DFT results

- fcc Pt(111) slab, slab thickness = 16.0 Å: DFT-PBE ⟨dNN⟩ 2.798 angstrom, film thickness t from the outermost nuclear positions 13.73 angstrom, smallest interatomic separation 2.795 angstrom